Simulation summary

Q: What does DFT-PBEsol give for CuInO2 (space group P3m1)?
A: The density is 6.479 g/cm3, the average distance from each atom to its closest neighbor is 2.052 angstrom, the a-axis lattice constant is 3.419 angstrom, the cell length c is 5.325 angstrom and the ⟨d_NN⟩ (In site, 4-fold coordination) is 2.113 angstrom.

Q: What does DFT-r2SCAN give for NaLaHf2O6 (space group Imm2)?
A: The density is 7.774 g/cm3, the average distance from each atom to its closest neighbor is 2.129 angstrom, the a-axis lattice constant is 5.745 angstrom, the b-axis lattice constant is 8.017 angstrom, the cell length c is 5.703 angstrom and the ⟨d_NN⟩ (Hf site, 6-fold coordination) is 2.071 angstrom.

Q: What does DFT-PBE give for SnZnTe2 (space group I4/mcm)?
A: The density is 6.346 g/cm3, the average distance from each atom to its closest neighbor is 3.061 angstrom, the a-axis lattice constant is 7.893 angstrom, the cell length c is 7.381 angstrom and the ⟨d_NN⟩ (Te site, 14-fold coordination) is 3.614 angstrom.

Task: estimate the DFT-PBE result for LuNbO4 (space group P21).
Answer: density 7.791 g/cm3, average distance from each atom to its closest neighbor 2.018 angstrom, a-axis lattice constant 5.173 angstrom, b-axis lattice constant 5.168 angstrom, cell length c 5.360 angstrom and interaxial angle β in the conventional cell 99.21 degrees

Task: estimate the DFT-PBE result for ordered Hf2In0.5Al0.5C (space group P-6m2).
Answer: density 10.55 g/cm3, average distance from each atom to its closest neighbor 2.474 angstrom, a-axis lattice constant 3.305 angstrom, cell length c 14.64 angstrom and ⟨d_NN⟩ (Hf site, 3-fold coordination) 2.275 angstrom

Measurements on PbSe (halite type, Fm-3m) find a density of 8.285 g/cm³ (X-ray density).
Task: estimate the rev-vdW-DF2 result for PbSe (space group Cmcm).
Answer: density 8.286 g/cm3, average distance from each atom to its closest neighbor 2.846 angstrom, a-axis lattice constant 4.281 angstrom, b-axis lattice constant 11.98 angstrom, cell length c 4.472 angstrom and ⟨d_NN⟩ (Pb site, 5-fold coordination) 3.046 angstrom

Q: What does PBE+D3(BJ) give for ReSSe (space group R3m)?
A: The density is 9.243 g/cm3, the average distance from each atom to its closest neighbor is 2.435 angstrom, the a-axis lattice constant is 3.130 angstrom, the cell length c is 18.88 angstrom and the ⟨d_NN⟩ (Re site, 6-fold coordination) is 2.471 angstrom.

Task: estimate the DFT-r2SCAN result for Al6AsSb5 (space group Cm).
Answer: density 4.126 g/cm3, average distance from each atom to its closest neighbor 2.606 angstrom, a-axis lattice constant 18.76 angstrom, b-axis lattice constant 4.316 angstrom, cell length c 8.637 angstrom and interaxial angle β in the conventional cell 103.3 degrees

Q: What does r2SCAN+rVV10 give for Sn2TiTaO6 (space group Pmm2)?
A: The density is 7.224 g/cm3, the average distance from each atom to its closest neighbor is 2.001 angstrom, the a-axis lattice constant is 3.996 angstrom, the b-axis lattice constant is 8.008 angstrom, the cell length c is 4.039 angstrom and the ⟨d_NN⟩ (Ti site, 5-fold coordination) is 1.993 angstrom.

Q: What does DFT-PBEsol give for MnNbSn2 (space group P2_1)?
A: The density is 8.577 g/cm3, the average distance from each atom to its closest neighbor is 2.712 angstrom, the a-axis lattice constant is 5.325 angstrom, the b-axis lattice constant is 5.257 angstrom, the cell length c is 5.331 angstrom and the interaxial angle β in the conventional cell is 91.49 degrees.

Q: What does DFT-PBE give for VWCN (space group Pmm2)?
A: The density is 11.18 g/cm3, the average distance from each atom to its closest neighbor is 2.132 angstrom, the a-axis lattice constant is 2.765 angstrom, the b-axis lattice constant is 2.854 angstrom, the cell length c is 4.907 angstrom and the ⟨d_NN⟩ (V site, 6-fold coordination) is 2.128 angstrom.

Q: What does DFT-PBEsol give for ordered Sc0.25In0.25Al0.5N (space group Imma) (Imma site ordering, fraction of unlike pairs = 46%)?
A: The density is 5.550 g/cm3, the average distance from each atom to its closest neighbor is 2.110 angstrom, the a-axis lattice constant is 6.093 angstrom, the b-axis lattice constant is 6.145 angstrom and the cell length c is 8.623 angstrom.